Formula  Symmetry  System  Method  Electron affinity [eV]
trigonal HgCdBeSe3  P3m1, no. 156  (11-20) facet, 8.1-Å-thick slab  DFT-HSE06  4.03